{"formula": "amorphous-phase MgAl2O4", "case": "over 5 realizations of a 105-atom cell", "xc": "r2SCAN+rVV10", "remark": "a learned potential made the glass", "computed median zone-centre band gap, inclusive of band-tail states [eV]": 3.99}
{"formula": "a-GaZnO (Ga:Zn = 1:2)", "case": "H atom (neighbours Zn at 1.64 Å (which has 2 O), Zn at 1.82 Å (3 O); nearest O at 2.62 and 2.69 Å) at an O vacancy holding one H (charge 0; as H on metal; the missing O was bonded to 4 Zn; nearest metals Zn at 1.5 Å, Zn at 1.6 Å, Zn at 1.8 Å, Zn at 2.4 Å and Zn at 3.5 Å)", "xc": "HSE06 on r2SCAN geometries", "remark": "not checked against measurements; a learned potential made the glass; this form is never the stable one in HSE06", "¹H a_iso [MHz]": 277, "¹H HFCC (smallest-magnitude principal component) [MHz]": 275, "middle eigenvalue of the ¹H hyperfine matrix (ordered by magnitude) [MHz]": 277, "principal ¹H hyperfine coupling constant of greatest magnitude [MHz]": 280}
{"formula": "bare TiN(100)", "case": "Cl atom (bonded to W) of intact adsorbed WCl5, coverage 0.86 per nm²", "xc": "r2SCAN ΔSCF on r2SCAN+rVV10 geometries", "remark": "not checked against measurements", "Cl 2p3/2 BE shift, initial-state part (adsorbate-free surface WF added, reference: Cl bonded to H in gas-phase HCl) [eV]": -3.36}
{"formula": "clean rutile SnO2(110) slab", "case": "ordered monolayer of the amine C18H39N (R-NH2 → RNH2*, R = octadecyl)", "xc": "r2SCAN+rVV10 on rev-vdW-DF2 geometries", "remark": "not checked against measurements; sensitive to the slab's thickness; a small difference, which magnifies errors; at one density or more, not every molecule is bonded to the surface", "reaction energy per additional molecule as coverage goes from 3.11 to 4.66 nm⁻² (negative if favourable) [eV]": -1.7}